DFT results

formula  space group  method  remark  result
NaSnF2Br  P21/m  r²SCANh  -  calculated bandgap energy 4.28 eV
AuBiAs  P213  PET-OMAD-S (machine-learned potential)  without LO-TO splitting  top zone-centre optical mode 179 cm⁻¹